Tersoff (force field) run on 19H-silicon carbide, +3% biaxial (0001) strain at constant perpendicular cell length finished: E_strained − E_unstrained = 32.99 meV/atom, half-trace of the in-plane stress tensor (compression negative) = 15.95 GPa
MACE-MPA-0 (machine-learned potential) run on ordered Cd₀.₂Zn₀.₈Te (I4̄m2), +1.5% biaxial (001) strain at constant perpendicular cell length finished: E_strained − E_unstrained = 3.901 meV/atom, half-trace of the in-plane stress tensor (compression negative) = 1.288 GPa
PET-OMat-S (machine-learned potential) run on Hf₃SiNb₂N₆ (P3̄m1), uniaxial [112̄0] strain of +0.5% finished: E_strained − E_unstrained = 0.161 meV/atom, longitudinal stress in uniaxial tension (+) or compression (−) = 0.933 GPa
MACE-MPA-0 (machine-learned potential) run on Mg₄ZnCdO₆ (Pm), biaxial ε∥ = -0.5%, (001) plane finished: E_strained − E_unstrained = 0.506 meV/atom, half-trace of the in-plane stress tensor (compression negative) = -1.575 GPa
r2SCAN+SOC run on ordered In₀.₅Ga₀.₅Te (I222), biaxial ε∥ = +2%, (010) plane finished: E_strained − E_unstrained = 3.427 meV/atom, half-trace of the in-plane stress tensor (compression negative) = 0.854 GPa
MACE-MPA-0 (machine-learned potential) run on PbSnO2, sheet, +2% uniaxial strain in its plane, at right angles to a shortest lattice vector, other dimensions held finished: E_strained − E_unstrained = 1.471 meV/atom, σ2D (uniaxial, tensile positive) = 0.585 N/m
Tersoff (force field) run on zinc-blende gallium nitride (F4̄3m), uniaxial [001] strain of +2.25% finished: E_strained − E_unstrained = 2.919 meV/atom, longitudinal stress in uniaxial tension (+) or compression (−) = 3.718 GPa
PBE run on AlCu (Pmmn), +2.4% biaxial strain in the (010) plane (remark: doubtful) finished: E_strained − E_unstrained = 7.207 meV/atom
PET-OMat-S (machine-learned potential) run on NaLiAu2Ge2 (Imm2), +2.4% biaxial strain in the (100) plane finished: E_strained − E_unstrained = 3.895 meV/atom, half-trace of the in-plane stress tensor (compression negative) = 1.098 GPa
LDA run on TlO₄Cl (F4̄3m), biaxial ε∥ = +3%, (001) plane finished: E_strained − E_unstrained = 4.347 meV/atom, half-trace of the in-plane stress tensor (compression negative) = 1.307 GPa
SevenNet-l3i5 (machine-learned potential) run on ZrTi3O8 (Cmmm), +3% shear strain between [100] and [010] finished: E_strained − E_unstrained = 1.261 meV/atom, shear stress = 1.193 GPa
AM05 run on ordered Sn₀.₂₅Si₀.₇₅ (R3m), uniaxial ε_[112̄0] = +1.5%, ε⊥ = 0 finished: E_strained − E_unstrained = 2.289 meV/atom, longitudinal stress in uniaxial tension (+) or compression (−) = 2.033 GPa